Calculated properties

Q: What does SevenNet-0+D3(BJ) (machine-learned potential) give for monoclinic SnLi4SiS6 in Cm, No. 8?
A: The bulk modulus K is 35 GPa.